First-principles data

h-BN [P63/mmc], N on B's site, at the measured lattice, charge +1, spin 1/2, about D3h symmetry, nucleus: B with 3 N at 1.44 to 1.46 Å, 5.0 Å from the atom with the most spin, mean of 6 alike | HSE06 | ¹¹B nuclear quadrupole coupling eQV_zz/h: 3.69 MHz | quadrupolar asymmetry parameter η$_Q$: 0.10 | atomic spin population (Voronoi partitioning): 0.000 electrons